Calculated properties

Task: estimate the r2SCAN+rVV10 result for Ba5Re3O15I (space group P63cm).
Answer: net moment 0.0 μB/atom

Q: What does DFT (r2SCAN) give for LaNiGeN (space group P4/nmm) (remark: the magnetic order is undecided)?
A: The net moment is 0.0 μB/atom.

Task: estimate the r2SCANh result for zinc hafnium oxide (Zn$_2$HfO$_4$) (space group C2/m).
Answer: net moment 0.0 μB/atom

Q: What does r2SCAN+rVV10 give for the Sc-Zr compound ScZr$_3$ (space group Pm$\bar{3}$m)?
A: The net moment is 0.0 μB/atom.

Task: estimate the r2SCAN+rVV10 result for Hg2TeS (space group R3m).
Answer: net moment 0.0 μB/atom

Q: What does HSE06+D3 give for indium antimonide (InSb)?
A: The net moment is 0.0 μB/atom.

Q: What does DFT (r2SCAN) give for Ba$_7$Sr$_8$YO$_2$(O$_2$)$_{15}$ (space group P1) (remark: the magnetic order is undecided)?
A: The net moment is 0.0 μB/atom.

Q: What does revTPSS give for L12 Cu$_3$Al (space group Pm$\bar{3}$m)?
A: The net moment is 0.0 μB/atom.

Q: What does r2SCAN+U give for potassium chromium vanadium oxide (KCrV$_2$O$_7$) (space group P2/c) (remark: the magnetic order is undecided)?
A: The net moment is 0.3 μB/atom.

Task: estimate the DFT (r2SCAN) result for barium calcium ruthenium oxide (BaCa$_2$RuO$_5$) (space group Immm).
Answer: net moment 0.0 μB/atom

Task: estimate the DFT (r2SCAN) result for Ti$_8$C$_4$N$_3$ (space group C2/m).
Answer: net moment 0.0 μB/atom

Task: estimate the DFT (r2SCAN) result for MgB$_{12}$C$_2$ (space group Imma).
Answer: net moment 0.0 μB/atom

Task: estimate the r2SCAN+rVV10 result for nickel aluminum bismuth antimonide (NiAl$_{31}$Bi$_{16}$Sb$_{16}$) (space group C2).
Answer: net moment 0.0 μB/atom

Task: estimate the DFT (r2SCAN) result for barium silver sulfide (BaAg$_2$S$_2$) (space group P$\bar{3}$m1).
Answer: net moment 0.0 μB/atom

Task: estimate the r2SCANh result for Ag$_5$SiO$_4$ (space group Pnnm).
Answer: net moment 0.0 μB/atom

Task: estimate the DFT (r2SCAN) result for Hg2TeO5 (space group C2/c).
Answer: net moment 0.0 μB/atom

Q: What does HSEsol give for Y$_{18}$Cu$_6$TiSi$_5$S$_{42}$ (space group R3)?
A: The net moment is 0.0 μB/atom.

Task: estimate the r2SCAN+rVV10 result for yttrium germanide (Y$_4$Ge$_3$) (space group I$\bar{4}$3d).
Answer: net moment 0.0 μB/atom

Task: estimate the DFT (r2SCAN) result for hafnium niobium nitride (Hf$_4$NbN$_5$) (space group R3m).
Answer: net moment 0.0 μB/atom

Task: estimate the DFT (r2SCAN) result for VMnFe4Si2 (space group R-3m).
Answer: net moment 0.5 μB/atom

Q: What does r2SCAN+rVV10 give for Na2BaSi4 (space group Ima2)?
A: The net moment is 0.0 μB/atom.

Task: estimate the hybrid DFT (HSE06) result for Zn2In2O5 (space group R3m).
Answer: net moment 0.0 μB/atom

Q: What does hybrid DFT (HSE06) give for Ba$_{16}$Hf$_3$Ti$_{12}$GeO$_{48}$ (space group I4mm)?
A: The net moment is 0.0 μB/atom.

Q: What does DFT (r2SCAN) give for lanthanum hafnium nitride (LaHf$_2$N$_3$) (space group P$\bar{3}$m1)?
A: The net moment is 0.0 μB/atom.